DFT results

bare (110)-oriented tungsten surface, surface W atom (bonded to 10 W, and to Si and I of the adsorbate; 0.1 Å above the adsorbate-free surface's top heavy atom; one of 2 alike) beside intact adsorbed SiH2I2, θ = 0.88 nm⁻² by r2SCAN ΔSCF on r2SCAN+rVV10 geometries (remark: its lab check passed, but had no case like this; at best metastable, as a reacted form is lower) => W 4f7/2 binding energy (referenced to the Fermi level, calibrated to one measured line) 31.25 eV, W 4f7/2 binding energy shift relative to the substrate peak -0.15 eV, initial-state part of BE(W 4f7/2) − BE(substrate W 4f7/2) 0.03 eV, final-state contribution to the W 4f7/2 core-level shift relative to the substrate peak -0.18 eV
single Cl atom interacting with a perfect free-standing monolayer of 1H-WSe2 by RPBE-D3(0) on r2SCAN+rVV10 geometries (remark: r2SCAN+rVV10 missed the one such barrier measured; bonds of the sheet break open; new bonds form within the sheet; partly strain, at r2SCAN+rVV10's lattice constant) => saddle-point energy for passage through the sheet relative to the isolated atom 5.96 eV, ETS for penetration relative to ½ Cl2 7.26 eV
HCOOH(ads) → HCO(ads) + OH(ads) on EtCp-precovered Ir(111) (1.2 (EtCp) per nm²), A = 1.61 nm² by r2SCAN+rVV10//rev-vdW-DF2 (remark: the same calculation in rev-vdW-DF2 missed its lab check on clean surfaces' barriers; any barrier to entering the layer is left out) => energy of the activated complex relative to the reactant in the gas phase -0.65 eV
Pt(111)-electrode/monoclinic HfO2(010)/Pt(111)-electrode structure, Pt atom (bonded to 9 Pt at 2.69 to 2.84 Å; 2.7 Å from the defect's centre; in the electrode's outer plane) at F on O's site (2.4 Å into the monoclinic HfO2(010) from the electrode's outer plane) in a stack by LAK ΔSCF on r2SCAN geometries (remark: atoms' shifts narrowly missed their lab check; one small model of the interface) => shift in the platinum 4f binding energy from its average in the interior of the electrode in the structure without the defect -0.13 eV
otherwise H-covered 3C-SiC(001)-2×1, reaction H(g) + CH3* → CH2* + H2(g) (abstraction by a radical) at a surface Si atom, a neighbouring Si bears H, 1.52 nm² cell by HSE06-D3(BJ)//r2SCAN+rVV10 (remark: not checked against measurements; the surface has already gained unpaired spins) => ΔE_ads before reaction (negative if bound) -0.59 eV
CaO (Fm-3m), in shear on (111) along [11-2], other stresses relaxed by r2SCAN meta-GGA => minimum eigenvalue of the acoustic tensor at 14% shear strain 45.3 GPa, minimum eigenvalue of the acoustic tensor at 17.5% shear strain 35.1 GPa
amorphous HfO2 bearing 6.7 fluorine atoms per square nanometer, surface O atom (bonded to 2 Hf, and to O of the adsorbate; 2.3 Å below the adsorbate-free surface's top heavy atom) beside adsorbed atomic O, θ = 0.84 nm⁻² by PBEsol ΔSCF on r2SCAN+rVV10 geometries (remark: its lab check passed, but had no case like this; one small patch, and a learned potential made the glass; the surface is metastable, as it has a lower form; a bond of the surface opens; less sure, as electrons probably drifted into a level that the hole pulls down) => O 1s binding energy (referenced to the vacuum level of the adsorbate-free surface, calibrated to one measured line) 538.17 eV, O 1s binding energy shift relative to the substrate peak 2.39 eV
Zn at the coincidence interface of Cu(111) with N-terminated wurtzite AlN(000-1), most stable interstitial site, one solute atom per 0.72 nm², matched at 13:9 surface cells, rotated by 13.9°, AlN strained by -2.2% and -2.2% by r2SCAN meta-GGA (remark: not checked against measurements; an idealized interface, with no sites tried inside the AlN; the cell's two interfaces act on each other across the thin layer) => energy change on moving the solute from a substitutional site in bulk Cu to the segregation site -0.13 eV
SiH3N(CH3)2/Cl-covered δ-Ni2Si(100) (b < a < c, Ni-terminated, 5.7 Cl/nm²), A = 1.05 nm² by optB88-vdW//rev-vdW-DF2 (remark: the same calculation in rev-vdW-DF2 missed its lab check on clean surfaces; the layer rearranges into a higher form than its reference, and a lower one may exist; it may split as it lands) => ΔE_ads (negative for stable adsorption) -1.70 eV
amorphous InZnO_x (In/Zn = 1/2), O atom (bonded to 2 In and 2 Zn at 1.90 to 2.27 Å), non-defective cell, melt-quench realization 7 by LAK on r2SCAN geometries (remark: such values missed their lab check; a learned potential made the glass) => ¹⁷O quadrupolar coupling constant C_Q 1.37 MHz
AlH3 on the θ-CuAl2(101) surface terminated by Al and Cu by rev-vdW-DF2 => shortest Al-Cu distance (adsorbate Al, surface Cu) 2.43 Å, nearest-neighbour distance from adsorbate Al to surface Al 2.75 Å, shortest H-Al distance (adsorbate H, surface Al) 1.77 Å, largest Al-H bond length inside the adsorbate 1.75 Å
reaction [MoO4]²⁻ + C6H6O ⇌ [MoO3(C6H5O)(OH)]²⁻ in aqueous solution, ligand, in any protonation state: phenolate by PBE0-D3(BJ)/SMD//B3LYP-D4 with no outer waters (remark: not checked against measurements, and ωB97M-V/SMD's mean absolute error on binding constants is 9.3 log units) => decadic logarithm of Keq at 25 °C -8.3